Calculated properties

With HSE06, we obtain for Mn on Hf's site in monoclinic HfO2 (P21/c) (charge +1, spin 2, about C1 symmetry, nucleus: O with 1 Mn at 1.84 Å and 2 Hf at 2.09 to 2.15 Å, 1.84 Å from the atom with the most spin) (remark: the ground state is unsure) a N_p↑ − N_p↓ in the atom's PAW sphere of -0.001 electrons.